r2SCAN+SOC run on SnY2N (P6_3/mmc, No. 194), (11-20)-oriented surface, 8.7 Å thick film finished: WF = 2.98 eV
N12 run on NiHf2Si3 (Fmmm, No. 69), Sn replacing Si (site 1 of 2), sublattice concentration 1/18 (remark: doubtful: it includes the strain energy of another functional's geometry) finished: substitution energy = 2.44 eV
PBEsol run on Mn5Ni (P-62m) (remark: without LO-TO splitting) finished: top zone-centre optical mode = 303 cm-1
r2SCAN run on Heusler SnPd2Y, (110)-oriented surface, 4.7 Å thick film finished: γ_surf = 1.00 J/m^2
r2SCAN run on NbHfN2 (P-6m2, No. 187), Ta replacing Nb (site 1 of 2), sublattice concentration 1/12 finished: substitution energy = 0.10 eV
LDA run on TaBiO4 (P-1, No. 2), Hf replacing Bi (site 2 of 2), sublattice concentration 1/4 (remark: doubtful: it includes the strain energy of another functional's geometry) finished: substitution energy = -4.50 eV
PBEsol+D3 run on Bi4S5Se (C2/m, No. 12), (010)-oriented surface, 6.1 Å thick film finished: conduction band minimum below the vacuum level = 4.54 eV
MS-B86bl run on Au3Pd (P6_3/mmc, No. 194), Co replacing Pd, sublattice concentration 1/6 finished: electronic DOS in a window of about ±0.4 eV centered on the Fermi energy = 0.392 states/eV per atom, spin polarization near EF = -9.23 %, net spin magnetization integrated over the cell = 2.173 μ_B, highest spin moment of any atom = 2.029 μ_B